DFT results

optB86b-vdW run on a bilayer of α-In2Se3-type In2Te3 (fourfold side down) in AbBcA AbBcA stacking, sites lettered from the bottom, anions in capitals (remark: not checked against measurements; rough, as the gap is nearly or fully closed; a layer's own planes slip at some shifts, so it may keep its form only by symmetry; a layer's own planes begin to slip between the stable stackings; sensitive to the choice of valence shells) finished: total energy minus that of the AbBcA BcCaB stacking = 141.06 meV per unit cell